Calculated properties

[PBEsol on r2SCAN geometries] an extra Ta atom in amorphous TaN, relaxed from the largest voids, mean over sites (remark: not checked against measurements; a learned potential made the glass): solution energy relative to bulk Ta = -0.10 eV
[PBEsol on rescaled r2SCAN geometries] NiSi [Pnma], interstitial helium, lowest-energy site, He coordinated by 4 Si and 6 Ni, relative to He gas (remark: not checked against measurements): solution energy without ZPE correction = 3.69 eV, solution energy E_sol with r²SCAN ZPE = 3.82 eV
[PBE0-D3(BJ) on r2SCAN+rVV10 geometries] a-Si3N4, one H2 molecule, guest in the most stable position of one cell, its centre 2.55 Å from the nearest atom of the empty glass, nearest guest–host pair H–N at 2.20 Å (remark: not checked against measurements; a learned potential made the glass; for the intact gas, which may also react with the glass): insertion energy (from the gas phase, negative when bound) = -0.04 eV
[PBE0-D3(BJ) on r2SCAN+rVV10 geometries] hydrogenated amorphous silicon carbide (a-SiC:H, 42 at.% H, Si40C44H60 cell), one HF molecule, guest in the most stable position of one cell, its centre 2.38 Å from the nearest atom of the empty glass, nearest guest–host pair H–C at 1.79 Å (remark: not checked against measurements; the glass is a bond-switching model): insertion energy (from the gas phase, negative when bound) = -0.42 eV
[optB86b-vdW on r2SCAN geometries] Nb4N3 [I4/mmm], substitutional cobalt impurity at the niobium site, most stable of the symmetry-inequivalent sites, chemical-potential limits from the pure elements or the onset of spontaneous vacancies, other compounds neglected (remark: not checked against measurements): E_sol(Co), Nb-rich, μ_Co = E_bulk(Co) = 2.61 eV, E_sol(Co), N-rich, μ_Co = E_bulk(Co) = 0.60 eV
[r²SCAN] Ti [P6_3/mmc], substitutional tungsten (remark: not checked against measurements): solution energy of W relative to bulk W = 0.82 eV
[rev-vdW-DF2 on r2SCAN+rVV10 geometries] a-SiO2, one Xe atom, guest in the most stable position of one cell, its centre 3.07 Å from the nearest atom of the empty glass, nearest guest–host pair Xe–O at 3.18 Å (remark: not checked against measurements; a learned potential made the glass): insertion energy (from the gas phase, negative when bound) = 0.07 eV
[PBEsol on rescaled r2SCAN geometries] RuAl [Pm-3m], interstitial argon, lowest-energy site, Ar coordinated by 4 Al and 4 Ru, relative to Ar gas (remark: not checked against measurements; the small cell strains the interstitial, raising its energy): solution energy without ZPE correction = 11.24 eV, solution energy E_sol with r²SCAN ZPE = 11.29 eV
[RPBE on rescaled r2SCAN geometries] TaN [P-62m], interstitial oxygen, ground-state configuration, O adjacent to 4 Ta and 6 N, for H2O reacting to give dissolved O and free H2 (remark: not checked against measurements): solution energy without ZPE correction = 0.71 eV, solution energy E_sol with r²SCAN ZPE = 0.54 eV
[optB86b-vdW on r2SCAN geometries] ZrN [Fm-3m], substitutional cobalt impurity at the nitrogen site, chemical potentials bounded by the elemental phases or spontaneous vacancy formation, competing compounds not considered (remark: not checked against measurements): E_sol(Co), Zr-rich, μ_Co = E_bulk(Co) = 1.66 eV, E_sol(Co), N-rich, μ_Co = E_bulk(Co) = 4.48 eV
[PBEsol on r2SCAN geometries] Al3Sc [Pm-3m], Ni on Sc's site, rich limits set by the pure elements or spontaneous vacancies, ignoring other compounds (remark: not checked against measurements): E_sol(Ni), Al-rich, μ_Ni = E_bulk(Ni) = 0.08 eV, E_sol(Ni), Sc-rich, μ_Ni = E_bulk(Ni) = 1.97 eV
[HSE06 on r2SCAN geometries] interstitial Mg atom in a-SiOₓ (x = 1.5), charge state q = 0, lowest-energy site per supercell, averaged over supercells (remark: not checked against measurements; the glass is a bond-switching model; the glass settled further in some cells): insertion energy relative to an isolated Mg atom = -0.43 eV
[r2SCAN+rVV10] organosilicate glass (SiCOH) with one methyl group to three Si (modelled as Si30C10O55H30), one H2 molecule, at one cell's lowest site, centred 2.97 Å from the nearest atom of the undisturbed glass, closest contact H to O 2.78 Å (remark: not checked against measurements; the glass is a bond-switching model): insertion energy (from the gas phase, negative when bound) = -0.11 eV, zero-point energy (ZPE) contribution to the energy of solution = 0.05 eV
[PBEsol on rescaled r2SCAN geometries] IrAl [Pm-3m], S bound to the Al vacancy, S coordinated by 6 Ir and 2 Al, vacancy formation energy included, S referenced to S2 gas and removed Al to elemental Al (remark: not checked against measurements; the real crystal is probably full of vacancies, unlike this ideal one): solution energy without ZPE correction = 3.47 eV, solution energy E_sol with r²SCAN ZPE = 3.50 eV
[r²SCAN] TiSi2 [Fddd], P bound to the Ti vacancy, P coordinated by 7 Si and 4 Ti, one Si displaced from its own site onto the Ti sublattice, vacancy formation energy included, P referenced to P2 gas and removed Ti to elemental Ti (remark: not checked against measurements): solution energy without ZPE correction = 3.29 eV, ZPE-corrected solution energy = 3.32 eV
[HSE06 on r2SCAN geometries] interstitial sodium impurity in amorphous hydrogenated carbon (a-C:H, 36% H), charge state q = 0, lowest-energy site per supercell, averaged over supercells (remark: not checked against measurements; the glass is a bond-switching model): insertion energy relative to an isolated Na atom = -0.28 eV